Crystal & Symmetry & Case & Method & Result \\
\hline
Co3Fe & Pm-3m & - & PBE & D(E) averaged from about 0.4 eV below to about 0.4 eV above E$_{F}$ 1.113 states/eV per atom; spin polarization around the Fermi energy -53.58 %; shear modulus (VRH average) 86.23 GPa; Hill-averaged Young's modulus 226.4 GPa; elastic stiffness c11 264.3 GPa; elastic stiffness c12 170.2 GPa \\
covellite CuS & P6$_{3}$/mmc, #194 & neutral Cu monovacancy (V$_{Cu}$) (3-fold site), 36 atoms per supercell & LDA & D(E) averaged from about 0.4 eV below to about 0.4 eV above E$_{F}$ 0.386 states/eV per atom \\